Simulation summary

Crystal; Case; Theory; Remark; Result
clean Co(0001) surface; reaction Ru(cymene)(chd) → Ru(cymene)* + chd* (Ru(cymene)(chd) = (1,3-cyclohexadiene)(p-cymene)ruthenium), in-plane cell area 1.47 nm²; r²SCAN+rVV10; not checked against measurements; reaction energy before product desorption, relative to the separated reactants, with the surface annealed -3.16 eV
Si(100)-(2×1) surface with one NH2 and one H per dimer and all NH2 groups aligned on one side of the row; reaction MoOCl4 → MoCl4* + O*, in-plane cell area 1.18 nm²; rev-vdW-DF2//r²SCAN+rVV10; not checked against measurements; reaction energy before product desorption, relative to the separated reactants, with the surface annealed -2.43 eV
bare Ru(0001); "reaction [C2H5S]* + Ru(tmm)(CO)3 → [C2H5S]Ru(tmm)(CO)2* + CO (Ru(tmm)(CO)3 = tricarbonyl(trimethylenemethane)ruthenium) at a full inhibitor layer of diethyl sulfide (bound by Et2S → C2H5S* + C2H5*; 2.5 per nm²), 1.57 nm² cell"; rev-vdW-DF2//r²SCAN+rVV10; not checked against measurements; reaction energy before product desorption, relative to the separated reactants -0.19 eV
wurtzite-structure (B4) CoO(0001) with 5.7 bridging OH per nm², standing in for the native oxide of cobalt; "reaction HfCl4 → HfCl3* + Cl* at a full inhibitor layer of butylphosphonic acid (bound by BuPO3H2 → PC4H10O3* + H*; 2.8 per nm²), less one molecule per cell,, in-plane cell area 1.40 nm²"; rev-vdW-DF2//r²SCAN+rVV10; "not checked against measurements; in the adsorbed product the ligand only bridges to the surface; this method nearly closes the oxide's gap"; reaction energy before product desorption, relative to the separated reactants -2.50 eV
hydroxylated monoclinic HfO2(-111) surface with 2.3 terminal and 2.3 bridging OH groups per nm²; "reaction O-[C3H9Si]* + Hf(NMe2)4 → O-Hf(NMe2)3* + [C3H9Si]NMe2 (Hf(NMe2)4 = tetrakis(dimethylamido)hafnium) at a full inhibitor layer of (dimethylamino)trimethylsilane (bound by SiMe3(NMe2) + H* → SiC3H9* + C2H7N; 3.1 per nm²), less one molecule per cell,, in-plane cell area 1.31 nm²"; optB88-vdW//r²SCAN+rVV10; "not checked against measurements; the reference layer relaxed to a lower form"; "reaction energy before product desorption, relative to the separated reactants -0.15 eV; reaction energy between isolated reactants and isolated products -1.58 eV"
O-precovered Mo(110) (θ = 0.5 ML, threefold hollows, 2×1 structure); reaction MoO2Cl2 → MoO2Cl* + Cl*, in-plane cell area 1.12 nm²; optB88-vdW//r²SCAN+rVV10; "not checked against measurements; other bonds change too; the path was followed in a higher electronic state"; reaction energy before product desorption, relative to the separated reactants -2.16 eV
clean Cu(111) surface; "reaction AlHMe2 → AlMe2* + H* (AlHMe2 = hydridodimethylaluminium) at a full inhibitor layer of aniline (bound by aniline → C6H6N* + ½ H2; 5.4 per nm²), less one molecule per cell,, in-plane cell area 1.48 nm²"; optB88-vdW//r²SCAN+rVV10; not checked against measurements; reaction energy before product desorption, relative to the separated reactants -0.93 eV
a-SiO2 slab with 4.1 surface OH per nm²; "reaction O-H* + HfCl4 → O-HfCl3* + HCl at a full inhibitor layer of octylphosphonic acid (bound by OctPO3H2 + OH* → PC8H18O3* + H2O; 4.1 per nm²), less one molecule per cell,, in-plane cell area 1.45 nm²"; optB88-vdW//r²SCAN+rVV10; "not checked against measurements; one patch of a glass that a learned potential made; the reference layer relaxed to a lower form; the slab has a lower form"; "reaction energy before product desorption, relative to the separated reactants -1.22 eV; reaction energy between isolated reactants and isolated products -1.06 eV"
distorted bare cubic TaN(100) surface; "reaction [C5H4N]* + MoO2Cl2 → Cl* + [C5H4N]MoO2Cl* at a full inhibitor layer of pyridine (bound by pyridine → C5H4N* + ½ H2; 5.2 per nm²), in-plane cell area 1.54 nm²"; rev-vdW-DF2//r²SCAN+rVV10; "not checked against measurements; the ideal slab's distortion is peculiar to this cell; the reference layer relaxed to a lower form"; reaction energy before product desorption, relative to the separated reactants 2.08 eV
a-Si3N4 with 4.3 F/nm² and 4.3 NH/nm²; reaction F* + Hf(MeCp)2Me(OMe) → OMe* + Hf(MeCp)2MeF (Hf(MeCp)2Me(OMe) = methoxo(methyl)bis(methylcyclopentadienyl)hafnium), in-plane cell area 1.16 nm²; r²SCAN+rVV10; "not checked against measurements; its edge-sharing tetrahedra may be unusually reactive; one patch of a glass that a learned potential made; the slab has a lower form"; "reaction energy before product desorption, relative to the separated reactants -1.16 eV; reaction energy between isolated reactants and isolated products -0.28 eV; by-product desorption energy 0.87 eV"
a-MoO3 with 4.1 OH/nm² (Mo native oxide model); "reaction MoCl5 → MoCl4* + Cl* at a full inhibitor layer of (dimethylamino)trimethylsilane (bound by SiMe3(NMe2) + H* → SiC3H9* + C2H7N; 2.7 per nm²), less one molecule per cell,, in-plane cell area 1.46 nm²"; HSE06-D3(BJ)//r²SCAN+rVV10; "not checked against measurements; a surface atom is drawn up, over an unknown barrier; one patch of a glass that a learned potential made"; reaction energy before product desorption, relative to the separated reactants -0.66 eV
(0001)-oriented 4H-SiC whose topmost Si atoms each carry one chemisorbed H; reaction Si-H* + Hf(NEtMe)4 → Si-NEtMe* + HfH(NEtMe)3 (Hf(NEtMe)4 = tetrakis(ethylmethylamido)hafnium), in-plane cell area 1.56 nm²; rev-vdW-DF2//r²SCAN+rVV10; "not checked against measurements; on the hexagonally stacked one of this polytype's two terraces; the gaseous product is hardly bound there"; reaction energy before product desorption, relative to the separated reactants 1.86 eV